GGA-PBEsol predicts that Sn2Co2NbZr (P-4m2) (remark: the magnetic order is undecided) has a magnetic moment per atom of 0.1 μ_B/atom.
r2SCAN+rVV10 gives Rb2LiGaBr6 (Fm-3m) a magnetic moment per atom of 0.0 μ_B/atom.
r2SCAN+rVV10 gives TlCuHfTe3 (Cmcm) a magnetic moment per atom of 0.0 μ_B/atom.
r²SCAN gives Rh2NdAs2 (P4/nmm) (remark: 4f moments left out) a magnetic moment per atom of 0.0 μ_B/atom.
GGA-PBE predicts that sodium iodate (Pnma) has a magnetic moment per atom of 0.0 μ_B/atom.
r2SCAN+rVV10 gives IrSCl (R3m) a magnetic moment per atom of 0.0 μ_B/atom.
r²SCAN gives BaGaGe5 (I-4m2) a magnetic moment per atom of 0.0 μ_B/atom.
HSE gives calcium tungsten oxide (I4_1/amd) a magnetic moment per atom of 0.0 μ_B/atom.
r2SCAN+rVV10 gives RbBi2F7 (P1) a magnetic moment per atom of 0.0 μ_B/atom.
r2SCAN+rVV10 gives InHg2AgTe4 (I-42m) a magnetic moment per atom of 0.0 μ_B/atom.
r2SCAN+D4 predicts that W2TeSeS2 (Pmn2_1) has a magnetic moment per atom of 0.0 μ_B/atom.
r2SCAN+rVV10 gives Ba(HF2)F (P42/mnm) a magnetic moment per atom of 0.0 μ_B/atom.
r²SCAN predicts that VSnCuS4 (Imma) has a magnetic moment per atom of 0.0 μ_B/atom.
GGA-PBEsol gives Ru2SrAs2 (I4/mmm) a magnetic moment per atom of 0.0 μ_B/atom.
r²SCAN gives TaRhO4 (I4_1md) a magnetic moment per atom of 0.0 μ_B/atom.
r²SCAN gives LiSbSe2 (R-3m) a magnetic moment per atom of 0.0 μ_B/atom.
r2SCAN+rVV10 gives AgZr3Se6 (P-31m) a magnetic moment per atom of 0.0 μ_B/atom.
r²SCAN predicts that SrLa3MgAlO8 (Amm2) has a magnetic moment per atom of 0.0 μ_B/atom.
r2SCAN+U gives Cs2NaCeF6 (R-3m) (remark: the magnetic order is undecided) a magnetic moment per atom of 0.1 μ_B/atom.
r²SCAN gives Cs2CdV2O6Cl2 (Cm) a magnetic moment per atom of 0.0 μ_B/atom.
r2SCANh predicts that AcRa2AsO6 (Fm-3m) has a magnetic moment per atom of 0.0 μ_B/atom.
r²SCAN gives LiNbCl3 (R3c) a magnetic moment per atom of 0.0 μ_B/atom.
r²SCAN gives Be4BaO5 (Fmm2) a magnetic moment per atom of 0.0 μ_B/atom.
GGA-PBE gives Rh2PtAl4 (P4/mmm) a magnetic moment per atom of 0.0 μ_B/atom.